Calculated properties

Task: estimate the r²SCAN+rVV10 with HSE06 band edges result for the tellurium self-interstitial (Te$_\text{i}$) in skippenite (Bi$_2$TeSe$_2$) [R-3m, rhombohedral] (growth conditions most conducive to defect formation) (remark: further charges may be stable).
Answer: defect formation energy ΔH$_D$,q (q = -2, E$_F$ = E$_V$) 4.18 eV